formula; space group; system; theory; remark; result
H* release from Mo((CH3)3CN)2(N(CH3)2)2* to form Mo((CH3)3CN)2(CH3NCH2)(N(CH3)2)* on Mo(321) bearing a coadsorbed O layer of 7.8 atoms per nm²; -; in-plane cell area 1.67 nm²; optB88-vdW//rev-vdW-DF2; "the same calculation in rev-vdW-DF2 missed its lab check on clean surfaces' barriers; the layer rearranges into a higher form than its reference, and a lower one may exist; it may split as it lands"; barrier height from the adsorbed reactant to the transition state 0.95 eV
hexagonal lanthana; -; substitutional zirconium impurity at the lanthanum site neighboring an oxygen-site vacancy, most stable geometry for each charge state; DD-r2SCAN; not checked against measurements; "ΔV_rel (q = +3, E_F = E_V) -3.4 Å3; ΔV_rel (q = +3, E_F = E_C) -2.0 Å3; dE_f/dε_∥ ((001) biaxial strain, tension positive, charge state +3, E_F = E_VBM) 192 meV/%; strain sensitivity of the defect formation energy under [100] uniaxial tensile stress, signed minimum over orientations (q = +3, Fermi level at VBM) 36 meV/%; strain coefficient of the formation energy (tension positive) for uniaxial loading along [100] with free lateral relaxation, most positive over orientations, charge +3, Fermi level at E_V 38 meV/%"
NH adsorbed on Ru/Si-terminated CsCl-type RuSi(110) precovered with 14.4 Si per nm²; -; in-plane cell area 0.97 nm²; optB88-vdW//rev-vdW-DF2; the same calculation in rev-vdW-DF2 missed its lab check on clean surfaces; "energy of formation from NH3(g) and H2(g) -0.75 eV; coverage-induced change in adsorption energy from the clean surface (positive if weaker) -0.62 eV"
amorphous Ga-Zn oxide (Ga:Zn = 5:1); -; O atom (bonded to 3 Ga at 1.84 to 2.01 Å) (the lower in coupling of 2 such), defect-free, quenched sample 8; r2SCAN with semicore states; "such values missed their lab check; a learned potential made the glass"; oxygen-17 quadrupolar coupling C_Q 3.68 MHz
amorphous gallium zinc oxide with an atomic Ga:Zn ratio of 2:1; -; Ga atom (bonded to 4 O at 1.80 to 1.93 Å) (the higher in coupling of 2 such), quenched structure 5, no defects; r2SCAN with semicore states; "such values missed their lab check; a learned potential made the glass"; ⁷¹Ga C_Q -13.5 MHz
monoclinic hafnia; P21/c; substitutional carbon impurity at the oxygen site neighboring an oxygen-site vacancy, 4-fold Hf-coordinated O site (mean distance 2.20 Å) and 4-fold Hf-coordinated O site (mean distance 2.20 Å), total magnetic moment 1 μB for q = -1 and 0 μB for q = -2, metastable configuration for q = -1; HSE06; such values missed their lab check; "reorganisation energy λ for q = -1, starting at the q = -2 equilibrium geometry 0.91 eV; HR factor, q = -1, starting at the q = -2 geometry 27; 1D effective phonon energy ħΩ, charge -1, -1/-2 CCD 26 meV; reorganisation energy λ for q = -2, starting at the q = -1 equilibrium geometry 0.88 eV; HR factor, q = -2, starting at the q = -1 geometry 26; 1D effective phonon energy ħΩ, charge -2, -1/-2 CCD 26 meV"
gas-phase dissociative ionization e⁻ + CrCp(CO)2(NO) → CrCp(CO)(NO)⁺ + CO + 2 e⁻; -; -; PBE0-D3(BJ)//ωB97X-D3(BJ); "not checked against measurements; the double hybrid and the other functionals disagree; a ground state's spin is unsure"; 0 K thermochemical threshold energy 8.75 eV
O vacancy near the interface of amorphous HfO2 on single-layer WSe2; -; 6.3 Å inside amorphous HfO2 from interface 1, site coordinated by 3 Hf, Fermi level at the valence band maximum of single-layer WSe2, relative to O2 molecules; HSE06+D3(BJ); "one site in one model; a nearby site is lower; a lower state of another sort isn't counted; includes a wider rearrangement of the stack; not converged with the cell's size; a lower structure may be missing; not checked against measurements"; formation energy of the defect with charge q = +2 2.28 eV
hydroxylated wurtzite ZnO(0001), with 5.6 bridging OH per nm²; -; "surface O atom (bonded to H and Zn, and to Sn of the adsorbate; donating an H bond to O; 0.6 Å above the adsorbate-free surface's top heavy atom) beside the adsorbed product of the step O-H* + Sn(iPr)(NMe2)3 → O-Sn(iPr)(NMe2)2* + HNMe2, coverage 0.92 per nm²"; r2SCAN+rVV10; "the slab has an unscreened polarization field; the product may have lower forms"; "O–H bond length 0.98 Å; O–Zn bond length 2.04 Å; O–Sn bond length to the adsorbate 2.10 Å; H···O hydrogen-bond length (as donor) 1.97 Å"
amorphous In-Ga oxide (In:Ga = 3:1); -; "In atom (neighbours O at 2.09, 2.09, 2.15, 2.17 and 2.19 Å; H at 1.92 Å; nearest metal In at 3.02 Å; 1.92 Å from the defect) at interstitial H (charge -1; as H on metal; nearest metals In at 1.9 Å, In at 1.9 Å, In at 2.4 Å, In at 3.1 Å and In at 3.2 Å)"; r²SCAN; "not checked against measurements; a learned potential made the glass; usually not the lowest form at this charge; without the cell's charged background, about 0.2 eV higher per unit of positive charge; with the core hole its sign may differ"; "initial-state indium 1s core-electron binding energy minus its mean value in the film without defects -0.56 eV; initial-state In 1s core-level binding energy shift relative to the same atom in the defect-free structure -0.10 eV"
amorphous In-Zn oxide (In:Zn = 1:2); -; "O atom (bonded to 2 In and 2 Zn; 3.79 Å from the defect) at two interstitial H from a split H2 (charge 0; as one H on metal and a hydroxyl; the metals nearest to either H are Zn at 1.6 Å, Zn at 2.4 Å, Zn at 2.4 Å, Zn at 2.5 Å and In at 2.6 Å)"; LAK on r2SCAN geometries; "such values missed their lab check; a learned potential made the glass"; oxygen-17 quadrupolar coupling C_Q -1.24 MHz
Hf-doped GaAs (F-43m, 3.4×10²⁰ cm⁻³, 1.56% of Ga sites substituted); -; without spin-orbit coupling, periodic arrangement of neutral dopant atoms, undoped bulk r2SCAN cell dimensions; LAK on r2SCAN geometries; "not checked against measurements; one dopant per cell can't show mixed charge states"; number of free charge carriers in the host bands per impurity atom 0.00